Computed values

Task: estimate the r2SCAN+SOC result for VPdIr2Pt2 (C2/m) ((1+1) SL).
Answer: mean density of states in a window of roughly ±0.4 eV centred on E_F 1.112 states/eV per atom

Q: What does AM05 give for AlB2-type calcium disilicide?
A: The mean density of states in a window of roughly ±0.4 eV centred on E_F is 0.481 states/eV per atom.

Task: estimate the DFT-PBEsol result for YRuPd (Imma).
Answer: mean density of states in a window of roughly ±0.4 eV centred on E_F 0.713 states/eV per atom

Q: What does optB88-vdW give for AuNiO2 (R-3m)?
A: The mean density of states in a window of roughly ±0.4 eV centred on E_F is 0.534 states/eV per atom, the degree of spin polarisation around E_F is 57.15 % and the maximum site-projected spin moment is 0.761 μ_B.

Q: What does DFT-r2SCAN give for TiNiPt2Al2 (Amm2)?
A: The mean density of states in a window of roughly ±0.4 eV centred on E_F is 0.646 states/eV per atom.

Q: What does MS-PBEl give for AgSbTe (Pnma)?
A: The mean density of states in a window of roughly ±0.4 eV centred on E_F is 0.138 states/eV per atom.

Task: estimate the DFT-PBEsol result for Ti4CrWGa4 (P4/m).
Answer: mean density of states in a window of roughly ±0.4 eV centred on E_F 0.670 states/eV per atom, degree of spin polarisation around E_F -18.80 % and maximum site-projected spin moment 2.564 μ_B

Task: estimate the DFT-r2SCAN result for CsKRuI6 (R-3m) ((2+2) SL).
Answer: mean density of states in a window of roughly ±0.4 eV centred on E_F 0.546 states/eV per atom, degree of spin polarisation around E_F -64.21 % and maximum site-projected spin moment 1.460 μ_B

Task: estimate the DFT-r2SCAN result for Y6PdPtZn4 (Pmmm) ((1+1) SL).
Answer: mean density of states in a window of roughly ±0.4 eV centred on E_F 0.612 states/eV per atom

Task: estimate the DFT-r2SCAN result for TiFe2Ga (P4/mmm) (remark: doubtful: it relaxed to a cell whose proportions differ from the given one's by over 8%).
Answer: mean density of states in a window of roughly ±0.4 eV centred on E_F 0.579 states/eV per atom, degree of spin polarisation around E_F -19.18 %, G_Hill 79.73 GPa, polycrystalline Young's modulus (Hill) 197.9 GPa, C11 205.2 GPa and C12 114.3 GPa

Task: estimate the rVV10 result for ordered Zr0.5Ti0.5Si2 (Amm2) ((1+1) SL).
Answer: mean density of states in a window of roughly ±0.4 eV centred on E_F 0.292 states/eV per atom

Task: estimate the vdW-DF2 result for PtCu3 (Pm-3m).
Answer: mean density of states in a window of roughly ±0.4 eV centred on E_F 0.420 states/eV per atom

Task: estimate the DFT-PBEsol result for Hf4MnFeIr2 (P4/nmm) (2 + 2 superlattice).
Answer: mean density of states in a window of roughly ±0.4 eV centred on E_F 0.492 states/eV per atom, degree of spin polarisation around E_F 30.30 %, maximum site-projected spin moment 1.153 μ_B, magnetocrystalline anisotropy energy E_MCA (positive favors an easy axis) 0.013 meV per atom, MAE per unit volume (positive for easy-axis anisotropy) 0.125 MJ/m³ and orbital part of the moment on the most strongly magnetic element 0.015 μ_B

Task: estimate the r2SCAN-L result for HfZrNi2Au2Si4 (P-4m2) ((1+1) SL).
Answer: mean density of states in a window of roughly ±0.4 eV centred on E_F 0.365 states/eV per atom

Q: What does DFT-HSE06 give for PdRu (P-6m2) (3 + 3 superlattice)?
A: The mean density of states in a window of roughly ±0.4 eV centred on E_F is 0.784 states/eV per atom.

Task: estimate the DFT-r2SCAN result for hafnium diantimonide (P4/nmm).
Answer: mean density of states in a window of roughly ±0.4 eV centred on E_F 0.330 states/eV per atom

Q: What does r2SCAN+rVV10 give for CrWB8 (P2/m) (1 + 1 superlattice)?
A: The mean density of states in a window of roughly ±0.4 eV centred on E_F is 0.117 states/eV per atom.

Task: estimate the HSE06+D3(BJ) result for ordered Hf0.5Ti0.5Te2 (P2/m).
Answer: mean density of states in a window of roughly ±0.4 eV centred on E_F 0.246 states/eV per atom

Task: estimate the r2SCAN+rVV10 result for YLuTa2N4 (P-3m1) ((3+3) SL).
Answer: mean density of states in a window of roughly ±0.4 eV centred on E_F 0.030 states/eV per atom

Task: estimate the DFT-r2SCAN result for NbWFe2Co8 (P-4m2) ((2+2) SL).
Answer: mean density of states in a window of roughly ±0.4 eV centred on E_F 1.062 states/eV per atom, degree of spin polarisation around E_F -52.09 % and maximum site-projected spin moment 2.880 μ_B

Q: What does DFT-HSE06 give for Hf3Zr3PtPd (R3) ((1+1) SL)?
A: The mean density of states in a window of roughly ±0.4 eV centred on E_F is 0.800 states/eV per atom.

Q: What does DFT-r2SCAN give for YNi (P63/mmc)?
A: The mean density of states in a window of roughly ±0.4 eV centred on E_F is 0.599 states/eV per atom.

Q: What does TM give for Sc3SiS2 (Immm)?
A: The mean density of states in a window of roughly ±0.4 eV centred on E_F is 0.322 states/eV per atom.

Task: estimate the rMS-RPBEl result for Pt6SnPb (R-3m) ((2+2) SL).
Answer: mean density of states in a window of roughly ±0.4 eV centred on E_F 0.353 states/eV per atom